Y2CdSe4 [P-6m2, No. 187], at 1.5 GPa by GGA-PBEsol => enthalpy relative to the P3m1 structure -65.92 meV/atom